DFT results

Crystal; Symmetry; Case; Method; Remark; A_iso(⁵⁵Mn) [MHz]; ⁵⁵Mn anisotropic hyperfine coupling b (A∥ = a + 2b) [MHz]
wurtzite GaN; P63mc; As on N's site next to Mn on Ga's site, charge +1, spin 3/2, about Cs symmetry, nucleus: Mn with 3 N at 1.89 to 1.90 Å and 1 As at 2.28 Å, part of the defect and with the most spin; HSE06 hybrid DFT; "transition-metal guests' couplings missed their lab check; the orbital term is left out, and may be large"; -65.9; -7.36
rutile TiO2; -; Mn substituting for Ti, charge -1, spin 2, about D2h symmetry, nucleus: Mn with 6 O at 1.94 to 2.09 Å, part of the defect and with the most spin; PBEsol on HSE06 geometries; "transition-metal guests' couplings missed their lab check; the orbital term is left out, and may be large"; -107; 24.3